Task: estimate the HSE06 hybrid DFT result for an O vacancy with added H near the interface of orthorhombic Hf0.5Zr0.5O2(100) on amorphous SiO2 (0.7 Å deep in the o-phase Hf<sub>0.5</sub>Zr<sub>0.5</sub>O<sub>2</sub>, relative to interface 1) (remark: one site in one model; the passivant doesn't stay bonded at the defect; its depth differs with its charge).
Answer: net spin magnetic moment in charge state +2 1 Bohr magnetons, shortest bond length of the H atom, to O, charge state +2 0.968 Å, IAO partial charge on H (charge state +2) 0.42 e and maximum on-site spin moment from Hirshfeld partitioning, on Zr, charge state +2 0.38 Bohr magnetons

Task: estimate the r2SCAN on r2SCAN+rVV10 geometries result for a free-standing (101) film of 5 cation layers cut from tetragonal (P42/nmc) HfO2 (indexed on a 3.6 × 3.6 × 5.2 Å cell, with 4 HF taken up on each face per 45 Å² cell) (remark: not checked against measurements).
Answer: total energy of the corresponding bulk phase relative to the bulk m-phase (P21/c) 147.5 meV per cation

Q: What does HSE06 hybrid DFT give for Cr on Al's site in AlSb (F-43m) (with the pure elements as reservoirs) (remark: a hybrid suits this metal reservoir poorly; not checked against measurements)?
A: The defect formation energy at mid-gap is 1.37 eV, the thermodynamically stable charge state at E<sub>F</sub> = E<sub>VBM</sub> + E<sub>g</sub>/2 is -1 e, the charge-state +1 formation energy (E<sub>F</sub> at the VB maximum) is 1.66 eV, the charge-state 0 formation energy (E<sub>F</sub> at the VB maximum) is 1.70 eV, the charge-state -1 formation energy (E<sub>F</sub> at the VB maximum) is 2.25 eV and the charge-state -2 formation energy (E<sub>F</sub> at the VB maximum) is 3.62 eV.

Task: estimate the ωB97M-V/SMD//B3LYP-D4 result for the reaction Cl<sub>2</sub> + SiH<sub>2</sub>(SiH<sub>3</sub>)<sub>2</sub> → HCl + SiHCl(SiH<sub>3</sub>)<sub>2</sub> in aqueous solution (1 mol dm⁻³ in pure water, undissociated forms, no explicit solvent) (remark: checked against only a few measurements).
Answer: Gibbs free energy of reaction at 25 °C -268.5 kJ/mol and electronic energy difference ΔE<sub>el</sub> (products minus reactants) -272.0 kJ/mol

Task: estimate the LDA on PBEsol geometries result for IrAl in the amorphous state (prepared by the melt-quenching technique) (remark: a learned potential made the glass).
Answer: density of states at the Fermi energy N(E<sub>F</sub>) 0.45 states/(eV atom) and energy above the Pm-3m crystal 0.397 eV/atom

Q: What does ωB97M-V//ωB97X-D3(BJ) give for dissociative electron capture by gaseous MoOCl to give MoO⁻ and atomic chlorine (remark: not checked against measurements; a ground state's spin is unsure)?
A: The thermodynamic threshold energy at 0 K is 3.55 eV.

Task: estimate the r2SCAN meta-GGA result for a Zn atom (bonded to 4 O; 3.82 Å from the defect) at an O vacancy (charge +2; the missing O was bonded to 2 In and 1 Zn; nearest metals Zn at 2.8 Å, In at 2.9 Å, Zn at 3.2 Å, In at 3.3 Å and Ga at 3.6 Å) in low-density a-InGaZnO<sub>4</sub> (ρ = 5.53 g/cm³) (remark: such values missed their lab check; a learned potential made the glass).
Answer: ⁶⁷Zn quadrupolar coupling constant C_Q 32.0 MHz and asymmetry η<sub>Q</sub> of the quadrupole coupling tensor 0.50

Q: What does RPBE//r2SCAN+rVV10 give for a neutral In atom on Si's site in clean Si(001)-2x1, Ge top layer (2.36 nm² simulation cell) (remark: r2SCAN+rVV10 missed its lab check; may include the trapping of the dopant's carrier)?
A: The energy of the atom in the second layer relative to the ninth layer is -1.00 eV, the third-layer segregation energy between the dimer rows, referenced to the ninth layer, negative if favourable is -0.55 eV, the E<sub>seg</sub>, 9th → 3rd layer, under a dimer row (negative if favorable) is -0.64 eV, the fourth-layer segregation energy between the dimer rows, referenced to the ninth layer, negative if favourable is -0.42 eV and the E<sub>seg</sub>(9→6), negative = favourable is -0.08 eV.

Task: estimate the HSE06 on r2SCAN geometries result for the twin lamella three spacings thick on (111) in AlN (F-43m) (both faces together) (remark: not checked against measurements).
Answer: planar fault energy -184 mJ/m²

Task: estimate the CCSD(T)//ωB97X-D3(BJ) result for the gas-phase dissociative ionization e⁻ + ZnEt(nPr) → ZnEt⁺ + nPr + 2 e⁻ (remark: not checked against measurements).
Answer: thermodynamic threshold energy at 0 K 9.95 eV

Task: estimate the RPBE-D3//r2SCAN+rVV10 result for octafluorocyclobutane adsorbed on amorphous Al2O3 with 7.2 OH per nm² (coverage 0.90 per nm², intact) (remark: not checked against measurements; one small patch, and a learned potential made the glass; the surface is metastable, as it has a lower form; a bond of the surface opens).
Answer: adsorption energy E<sub>ads</sub> (negative = exothermic) -0.44 eV

Task: estimate the HSE06 hybrid DFT result for a Ga dangling bond with two As and one O back-bond near the Al<sub>2</sub>O<sub>3</sub>/Ga-terminated GaAs(001) interface (0.8 Å into the GaAs from interface 1, the upper cation-terminated (001) face of GaAs against Al2O3, total charge +1, reaction: Ga-H + H on an anion → bare Ga + H2) (remark: one path at one site in one model; not checked against measurements).
Answer: energy of the initial structure minus the summed energies of a lone neutral dangling bond, a gas-phase H<sub>2</sub> molecule and a hole at the GaAs VB maximum -1.49 eV, E<sub>TS</sub> relative to isolated DB⁰ + H<sub>2</sub>(g) + h⁺ at the GaAs VBM -0.72 eV and final-state energy E<sub>FS</sub> measured from the separated neutral dangling bond, gas-phase H<sub>2</sub> and hole at the top of the GaAs valence band -0.78 eV

Q: What does r2SCAN molecular dynamics give for the recoil ejection of H from the surface of α-cristobalite SiO2(101) with 4.9 Si-CH3 per nm² (individual trajectory of hydrogen recoiling perpendicularly outward from the very top of the slab, initial kinetic energy 5.198 eV, 1 H–C bond to the surface, 0 K, 1.63 nm² cell)?
A: The local magnetic moment in the atomic spheres of the H at 1.79 fs is 0.00 Bohr magnetons, the local magnetic moment in the atomic spheres of the H at 4.1 fs is 0.00 Bohr magnetons, the local magnetic moment in the atomic spheres of the H at 7.65 fs is 0.30 Bohr magnetons, the local magnetic moment in the atomic spheres of the H at 16.76 fs is 0.37 Bohr magnetons and the local magnetic moment in the atomic spheres of the H at 32.46 fs is 0.38 Bohr magnetons.

Q: What does CCSD(T)//ωB97X-D3(BJ) give for the appearance of F⁺ from gaseous CoHF<sub>2</sub> under electron impact (co-products: CoHF + 2 e⁻) (remark: not checked against measurements; spin-contaminated)?
A: The thermodynamic threshold energy at 0 K is 21.11 eV.

Q: What does rev-vdW-DF2 give for AlH<sub>2</sub>Br adsorbed on an aluminum-terminated γ-TiAl(110) slab (remark: this method missed its lab check; a bond is so stretched that an adsorbate may be little more than its pieces)?
A: The E<sub>ads</sub> (negative if bound) is -2.17 eV and the E<sub>f</sub> [reference phases: Al(s), HBr(g), H<sub>2</sub>(g)] is -2.34 eV.

Q: What does DFT (PBEsol) give for Bi substituting for Cu at the Σ5 (210)[001] symmetric tilt grain boundary in fcc Cu (one Bi atom per 0.14 nm² of boundary, pulled along its normal at 0 K with the lateral lattice held, 30-site bicrystal 3.6 Å across at its narrowest with boundaries 12 Å apart, strain counted from the clean bicrystal's length, tension positive)?
A: The tensile stress at 18% strain is 10.6 GPa and the tensile stress at 21% strain is 12.2 GPa.

Task: estimate the ωB97X-D3(BJ) result for the gas-phase conversion of Pt(CH<sub>2</sub>CHCH<sub>2</sub>)<sub>2</sub> to Pt(CH<sub>2</sub>CHCH<sub>2</sub>)(HCOO) via protonolysis by HCOOH with release of CH<sub>3</sub>CHCH<sub>2</sub>.
Answer: activation entropy at 298 K and 1 bar relative to the separated reactants on the singlet surface -164.0 J/(mol K) and vibrational zero-point component of Δ‡H on the singlet PES referenced to the separated reactants -9.3 kJ/mol

Q: What does DFT (PBEsol) give for perovskite-type SrTiO<sub>3</sub> in which zirconium replaces 5 of the titanium atoms in 8 formula units (one quasi-random structure, cell and atomic positions fully optimized) (remark: not checked against measurements)?
A: The energy with respect to 0.375 SrTiO<sub>3</sub> + 0.625 SrZrO<sub>3</sub> in their perovskite phases is 68.4 meV per formula unit.

Q: What does PBE0-D3(BJ)/SMD//B3LYP-D4 give for the cleavage of the Zn–O bond of the Zn(OH)(H<sub>2</sub>O)<sub>2</sub>–OZn(OH)(H<sub>2</sub>O)<sub>2</sub> cluster by NH<sub>3</sub> in aqueous solution (model of In, Ga, Zn or Sn oxide, e.g. IGZO or ITO) (3 added explicit waters, c(etchant) = 1 mol/L, via initial addition of the new group to the metal) (remark: this method missed its lab check; the change with temperature is unreliable; the metal has fewer neighbors than in many solids, so may react far more easily than its film; the metal may hold too few waters; ωB97M-V's barriers on metals are below measured ones; forms with a further bridge, which can be much lower, were left out)?
A: The log10(k<sub>Eyring</sub>/s⁻¹) per bond at 80 °C with 1 mol/L etchant is 7.1.

Task: estimate the ωB97M-V/C-PCM//B3LYP-D4 result for the aqueous oxidation of the Si-Si bond of Si(SiH3)2(OH)-SiH3 (a cluster model of silicon) by H2O2 with F⁻ (3 additional explicit water molecules, 1 M preassociated etchant, stepwise oxidation) (remark: this method missed its lab check).
Answer: effective activation Gibbs energy at 25 °C (maximum rise above the lowest preceding minimum, reactants included) 69.1 kJ/mol and common logarithm of the transition-state theory (TST) rate per bond per second with 1 molar pre-associated etchant at 25 °C 0.7

Task: estimate the vdW-DF2 result for Al(NMe2)3 adsorbed on bare TiN(100) (coverage 0.86 per nm², intact) (remark: the same calculation in r2SCAN+rVV10 missed its lab check; counts from the monomer, though the vapour can be largely dimers).
Answer: adsorption energy E<sub>ads</sub> (negative = exothermic) -2.22 eV

Task: estimate the ωB97M-V//r2SCAN+rVV10 with a CCSD(T) cluster correction result for the reaction N-H* + Si(nPr)(OMe)3 → N-Si(nPr)(OMe)2* + MeOH (first ligand exchange) on β-Si3N4(0001) with 6.0 NH2 and 6.0 NH per nm² (1.50 nm² cell) (remark: not checked against measurements).
Answer: E<sub>ads</sub> before reaction (negative = bound) -0.81 eV, E<sub>rxn</sub> (separated products vs. separated reactants) -0.11 eV, reaction energy ΔE, separated reactants → adsorbed products (before desorption) -0.57 eV and desorption energy of the gaseous product 0.46 eV

Q: What does PBE0-D3(BJ) give for gaseous SeCl(SH)?
A: The dipole moment of the molecule, μ is 1.68 D, the energy of the highest occupied molecular orbital is -7.09 eV, the calculated ε<sub>LUMO</sub> − ε<sub>HOMO</sub> is 4.71 eV, the ZPE correction to the electronic energy is 29.2 kJ/mol, the standard molar entropy S°_m(298 K) is 311 J/(mol K) and the harmonic vibrational frequency of the most intense IR band is 389 cm⁻¹.

Q: What does ωB97M-V/SMD//B3LYP-D4 give for Sc-O bond breaking by HF<sub>2</sub>⁻(aq) in Sc<sub>2</sub>O<sub>3</sub> modeled as a Sc(OH)<sub>2</sub>(H<sub>2</sub>O)-OSc(OH)<sub>2</sub>(H<sub>2</sub>O) cluster (3 added explicit waters, c(etchant) = 1 mol/L, via initial addition of the new group to the metal) (remark: this method missed its lab check; the metal has fewer neighbors than in many solids, so may react far more easily than its film; the metal may hold too few waters; ωB97M-V's barriers on metals are below measured ones; forms with a further bridge, which can be much lower, were left out)?
A: The effective activation Gibbs energy at 25 °C (maximum rise above the lowest preceding minimum, reactants included) is 54.2 kJ/mol and the log10(k<sub>Eyring</sub>/s⁻¹) per bond at 25 °C with 1 mol/L etchant is 3.3.